Computed values

* gaseous Si(CH2Ph)Cl3, name: (benzyl)trichlorosilane: ωB97M-V//ωB97X-D3(BJ) Cl 3p AO contribution to the excess-electron MO (optimized anion) 35 %, Si 3p AO contribution to the excess-electron MO (optimized anion) 30 %, Si 3s AO contribution to the excess-electron MO (optimized anion) 25 %, portion of the geometry-optimised anion's extra-electron orbital falling outside the shells occupied in the free atoms 5 %, r_rms of the extra electron's orbital in the relaxed anion 2.1 Å
* gas-phase dissociative ionization e⁻ + GaMe2I → GaMe2 + I⁺ + 2 e⁻: CCSD(T)//ωB97X-D3(BJ) (remark: not checked against measurements) thermodynamic energy threshold E_thr at 0 K 13.67 eV
* silicon (100) surface in the 2×1 reconstruction with one fluorine atom bonded to each dimer atom, surface F atom (bonded to Si, and to Hf of the adsorbate; level with the adsorbate-free surface's top heavy atom; one of 2 alike) beside reacted HfCl4 (split into Cl3FHf (with F from the slab, on F) and Cl (on Si)), at a coverage of 0.85/nm²: r²SCAN on r²SCAN+rVV10 geometries (remark: other products may be lower) net Bader charge of the fluorine atom in the ground state -0.87 e, Bader charge of F with the core hole (hole charge included) -0.09 e, max–min spread in initial-state F 1s chemical shifts among like atoms 0.11 eV
* clean (100) surface of TiN, reaction [C5H4N]* + Ru(chd)(CO)3 → [C5H4N]Ru(chd)(CO)2* + CO (Ru(chd)(CO)3 = tricarbonyl(1,3-cyclohexadiene)ruthenium) at a full inhibitor layer of pyridine (bound by pyridine → C5H4N* + ½ H2; 4.5 per nm²), less one molecule per cell,, A = 1.78 nm² per cell: r²SCAN+rVV10 (remark: not checked against measurements; a spectator ligand has slipped on or left its metal; from a constrained structure, not a true saddle; other bonds change too) energy of the transition state with respect to the separated reactants 2.00 eV, ΔE‡ (from the adsorbed state) 2.57 eV
* self-trapped holes (a peroxide at charge +2) in amorphous Ga2O3, on atoms within a few Å of an O site at the top of the valence band, originally bonded to Ga at 1.78 Å, Ga at 1.92 Å, Ga at 1.94 Å: HSE06 (relaxed in HSE06) (remark: a learned potential made the glass; not checked against measurements, and a related check on crystals missed; one site in one model; a lower form of another sort isn't counted) (+2/+1) charge transition level below the CBM 1.62 eV, (+1/0) charge transition level below the CBM 2.89 eV, (+2/+1) charge transition level above the VBM 2.00 eV, (+1/0) charge transition level above the VBM 0.72 eV
* reaction 5/2 [AlCl3]2(g) + TiF4(g) + 13/2 H2(g) → Al3Ti(s) + 2 AlClF2(g) + 13 HCl(g): CCSD(T) with measured sublimation enthalpies and rev-vdW-DF2's formation energy of the solid enthalpy of reaction at 298 K 15.08 eV
* vapor-phase ligand redistribution HfCl4 + Al(N(CH3)2)3 → Hf(N(CH3)2)Cl3 + Al(N(CH3)2)2Cl: ωB97X-D3(BJ) r(Hf–N) for the bond formed in the first product 1.98 Å, first-product Mayer bond order for the newly created Hf–N bond 1.20, partial atomic charge (Hirshfeld) on Hf in product 1 0.66 e, r(Al–Cl) for the bond formed in the second product 2.10 Å, Al-Cl Mayer BO (bond formed, product 2) 1.13, Hirshfeld charge on Al in the second product 0.57 e
* CHNH2 on Ni/Si-terminated NiSi(111): rev-vdW-DF2 d(C_ads–Si_surf), shortest 1.93 Å, d(N_ads–Si_surf), shortest 2.00 Å, internal C-H bond length of the adsorbate 1.10 Å, internal C-N bond length of the adsorbate 1.52 Å, internal N-H bond length of the adsorbate 1.03 Å
* amorphous Ta2O5 with 4.7 OH per 100 Å² of surface, tetraisopropoxohafnium adsorbed, 1.27 nm² surface unit cell, gas-phase pressure of 10 Pa: transition-state theory on ωB97M-V//r²SCAN+rVV10 (remark: not checked against measurements; one patch of a glass that a learned potential made; the adsorbed molecule has a nearly broken bond; the slab has a lower form) lg θeq for molecular adsorption at 250 °C, with no reactions considered 0.0
* CH2NC adsorbed on N-terminated ε-TaN(10-11): r²SCAN+rVV10//rev-vdW-DF2 (remark: the same calculation in rev-vdW-DF2 missed its lab check) ΔEf (vs. CH4(g), NH3(g), H2(g)) 2.01 eV
* diffusion of the Ru self-interstitial along the coincidence interface of RuAl(110) with Ti(0001), matched at 10:18 surface cells, rotated by 5.3°, Ti strained by -2.2% and -4.2%: RPBE (remark: the same calculation in r2SCAN missed its lab check; an idealized interface) [001] migration barrier 1.30 eV, [1-10] migration barrier 1.30 eV, minimum migration barrier over directions, relative to the bulk value 1.24 eV, migration barrier in the easiest direction minus the bulk's, plus the segregation energy -2.81 eV
* the aqueous cleavage of the Ge-O bond of GeH(GeH3)2-OH (a cluster model of germanium) by HF, 3 further explicit waters, etchant at 1 mol/L, an alternative to the lowest path found, direct path with no adduct: r²SCAN-D4/SMD//B3LYP-D4 (remark: this method missed its lab check) Δ‡G at 25 °C (greatest increase from the reactants or any preceding local minimum) 57.3 kJ/mol
* fluorine-passivated α-Al2O3(0001) with 10.2 fluorine atoms per nm², top Al atom (originally bonded to 3 F and 3 O) carrying 2 py (py = pyridine), 1.37 nm² supercell with the surface rebuilt: r²SCAN+rVV10 (remark: a state may be metastable; the starting site has a lower form; the surface has many rebuilt forms, and lower ones may exist) Bader net atomic charge (NAC) of Al 2.58 e, total Bader charge on the ligands 0.16 e, Al atom outward displacement 0.81 Å, smallest bond length linking the aluminum atom to the surface 1.71 Å, no. of Al-surface bonds left 3
* amorphous 3:1:2 indium-gallium-zinc oxide, O atom (bonded to 2 In and 1 Zn at 1.90 to 2.08 Å), non-defective cell, melt-quench realization 7: r²SCAN with semicore states (remark: such values missed their lab check; a learned potential made the glass) oxygen-17 quadrupolar coupling C_Q 4.37 MHz
* alpha-Ca, orientation-averaged, single crystal, diffuse surface scattering (p = 0): PBEsol + a Boltzmann size-effect model (remark: not checked against measurements) line resistivity at 295 K (5 nm CD, aspect ratio 1) 34.6 uOhm cm, line resistivity at 295 K (10 nm CD, aspect ratio 1) 22.3 uOhm cm, line resistivity at 295 K (20 nm CD, aspect ratio 1) 16.0 uOhm cm, line resistivity at 295 K (50 nm CD, aspect ratio 1) 12.2 uOhm cm
* freestanding (111)-oriented Hf0.5Zr0.5O2 thin film 5 cation layers thick, cut from the ferroelectric orthorhombic Pca2_1 phase, 4 HF adsorbed for every 45 Å² of each face, alternately stacked Hf and Zr planes, polar direction parallel to c: LDA on r²SCAN+rVV10 geometries (remark: not checked against measurements; some molecules are loosely bound and turn easily; sensitive to the arrangement of H) vacuum level step across the film (positive-polarization side minus negative-polarization side) -3.00 eV